Cd3Sn3Se5Te (P3m1), on the lattice of Cd3Zn3Se5Te by r2SCAN+SOC -> computed band gap 0.00 eV
FeCuN (P4/nmm) by PBEsol+DMFT -> computed band gap 0.00 eV
MnFe₂Ga (Fm-3m, cubic) by HLE17 (remark: not the ground state) -> computed band gap 0.00 eV
NaLaIn2Cl6 (R3) by DFT-PBEsol -> computed band gap 3.35 eV
Nb₂IrPt₅ (I4/mmm, tetragonal), under uniaxial strain of -2% in the [100] direction by DFT (LDA) -> computed band gap 0.00 eV
Ba₃SrC₈ (C2, monoclinic) by DFT-r2SCAN -> computed band gap 2.53 eV
HfWB2 (Amm2) by DFT-HSE06 -> computed band gap 0.00 eV
TaW₂Nb (Immm, orthorhombic) by DFT-PBEsol -> computed band gap 0.00 eV
LiCaCoH₆ (F-43m, cubic) by evGW0@r2SCAN -> computed band gap 3.98 eV
HfZr3Br8 (R3m) by HSE06+D3 -> computed band gap 1.16 eV
Ga₃AlN₄ (R3m, rhombohedral), under uniaxial strain of -0.8% in the [11-20] direction by DFT-HSE06 -> computed band gap 3.44 eV; vs experiment: Al0.25Ga0.75N (alloy): optical gap 4.2 eV (film, nanostructure, 10 K, approximate absorption edge, waveguide layer in GaN quantum dot heterostructure, photoluminescence excitation)
Sc₂MoAl₃ (R-3m, rhombohedral) by SCAN -> computed band gap 0.00 eV
CuAg2Pd (I4/mmm) by optB88-vdW -> computed band gap 0.00 eV
Ga₄AlAsSb₄ (R3m, rhombohedral) by SOGGA -> computed band gap 0.00 eV
Ru₂PtNi (Cmmm, orthorhombic), (100)-plane biaxial strain: +1.6% by DFT-r2SCAN -> computed band gap 0.00 eV
LaYGa₂ (P4/mmm, tetragonal) by DFT-HSE06 -> computed band gap 0.00 eV